First-principles data

r2SCAN+rVV10 predicts that BF3 adsorbed on bare GaAs(110) (coverage 0.74 per nm², intact) has a Q$_{Bader}$(adsorbate), net of -0.33 e and an adsorption-induced vacuum level shift of 0.37 eV.
rev-vdW-DF2 gives atomic Si adsorbed on Si-terminated Mo3Si(110) precovered with 14.8 Si per nm² (simulation cell of 1.35 nm² in the surface plane) (remark: the layer has a lower arrangement that the search missed) an adsorbate net charge from Bader charge analysis of 0.10 e, an adsorption-induced work function change of 0.03 eV and a highest harmonic wavenumber of the adsorbate of 267 cm^-1.
rev-vdW-DF2 gives COOH on the Ru(0001) surface at a hexafluoroacetylacetonate precoverage of 1.3 nm⁻² (1.59 nm² cell, hfac: hexafluoroacetylacetonate) an adsorbate net charge from Bader charge analysis of -0.33 e, an adsorption-induced work function change of 0.03 eV and a highest harmonic wavenumber of the adsorbate of 3220 cm^-1.
r2SCAN+rVV10 gives atomic N adsorbed on Ge(111), with one H on each top Ge atom (coverage 0.80 per nm²) (remark: at best metastable, as a reacted form is lower in r2SCAN+rVV10; a bond of the surface opens) a Q$_{Bader}$(adsorbate), net of -1.19 e, an adsorption-induced vacuum level shift of 0.19 eV and an absolute value of the Hirshfeld magnetic moment on the adsorbate of 0.61 μ_B.